compound	space group	theory	result
Cu3AlGeS5	P1	r²SCAN	orientation-averaged dn/dp -15.31 10⁻³ per GPa; maximum stress-optic coefficient 39.81 per TPa; max. AOFM for longitudinal acoustic waves 73.76 10⁻¹⁵ s³/kg; maximum Brillouin figure of merit n⁷p²/(ρv) 753.1 10⁻⁹ m² s/kg
CaLu2O4	Pnma	r²SCAN	orientation-averaged dn/dp 2.94 10⁻³ per GPa; maximum stress-optic coefficient 1.96 per TPa; max. AOFM for longitudinal acoustic waves 1.22 10⁻¹⁵ s³/kg; maximum Brillouin figure of merit n⁷p²/(ρv) 40.7 10⁻⁹ m² s/kg
Cs4Te3S3	P1	r²SCAN+rVV10	orientation-averaged dn/dp 126.38 10⁻³ per GPa; maximum stress-optic coefficient 153.2 per TPa; max. AOFM for longitudinal acoustic waves 1227.41 10⁻¹⁵ s³/kg; maximum Brillouin figure of merit n⁷p²/(ρv) 8498.5 10⁻⁹ m² s/kg
CsGeH3	R3m	r²SCAN+rVV10	orientation-averaged dn/dp 94.24 10⁻³ per GPa; maximum stress-optic coefficient 21.3 per TPa; max. AOFM for longitudinal acoustic waves 205.73 10⁻¹⁵ s³/kg; maximum Brillouin figure of merit n⁷p²/(ρv) 1704.1 10⁻⁹ m² s/kg
Cs2GeCl2F2	Pnma	r²SCAN+rVV10	orientation-averaged dn/dp 32.35 10⁻³ per GPa; maximum stress-optic coefficient 14.3 per TPa; max. AOFM for longitudinal acoustic waves 35.07 10⁻¹⁵ s³/kg; maximum Brillouin figure of merit n⁷p²/(ρv) 341.8 10⁻⁹ m² s/kg
silver thioantimonite (Ag3SbS3)	P21/c	r²SCAN+rVV10	orientation-averaged dn/dp 74.06 10⁻³ per GPa; maximum stress-optic coefficient 60.96 per TPa; max. AOFM for longitudinal acoustic waves 389.81 10⁻¹⁵ s³/kg; maximum Brillouin figure of merit n⁷p²/(ρv) 8783 10⁻⁹ m² s/kg
TlBO2	P41	r²SCAN	orientation-averaged dn/dp 63.79 10⁻³ per GPa; maximum stress-optic coefficient 24.25 per TPa; max. AOFM for longitudinal acoustic waves 155.23 10⁻¹⁵ s³/kg; maximum Brillouin figure of merit n⁷p²/(ρv) 1222 10⁻⁹ m² s/kg
sodium trisulfide (Na2S3)	C2/c	r²SCAN+rVV10	orientation-averaged dn/dp 86.37 10⁻³ per GPa; maximum stress-optic coefficient 99.3 per TPa; max. AOFM for longitudinal acoustic waves 354.30 10⁻¹⁵ s³/kg; maximum Brillouin figure of merit n⁷p²/(ρv) 6347.1 10⁻⁹ m² s/kg
Cs2BrCl5	P21/m	r²SCAN+rVV10	orientation-averaged dn/dp 54.36 10⁻³ per GPa; max. AOFM for longitudinal acoustic waves 134.08 10⁻¹⁵ s³/kg; maximum Brillouin figure of merit n⁷p²/(ρv) 1572.9 10⁻⁹ m² s/kg
Nd2LuGa5O12	I41/acd	r²SCAN	orientation-averaged dn/dp -0.75 10⁻³ per GPa; maximum stress-optic coefficient 2.99 per TPa; max. AOFM for longitudinal acoustic waves 0.34 10⁻¹⁵ s³/kg; maximum Brillouin figure of merit n⁷p²/(ρv) 2.1 10⁻⁹ m² s/kg
RaPtH3	C2/c	r²SCAN+rVV10	orientation-averaged dn/dp 32.67 10⁻³ per GPa; max. AOFM for longitudinal acoustic waves 110.27 10⁻¹⁵ s³/kg; maximum Brillouin figure of merit n⁷p²/(ρv) 1385.5 10⁻⁹ m² s/kg
Nd3Al5O12	Ia-3d	r²SCAN	orientation-averaged dn/dp 0.07 10⁻³ per GPa; maximum stress-optic coefficient 1.80 per TPa; max. AOFM for longitudinal acoustic waves 0.08 10⁻¹⁵ s³/kg; maximum Brillouin figure of merit n⁷p²/(ρv) 6.2 10⁻⁹ m² s/kg